DFT results

crystal, system, method, remark, oxygen-17 quadrupolar coupling C_Q [MHz]
non-crystalline In–Ga–Zn oxide with [In]:[Ga]:[Zn] = 4:2:3, "O atom (bonded to 1 In, 1 Ga and 1 Zn; 3.19 Å from the defect) at an O vacancy holding one H (charge +1; as H on metal; the missing O was bonded to 2 In and 1 Zn; nearest metals In at 2.0 Å, Zn at 2.1 Å, In at 2.1 Å, Ga at 3.5 Å and In at 3.5 Å)", LAK on r²SCAN geometries, such values missed their lab check; a learned potential made the glass, 3.89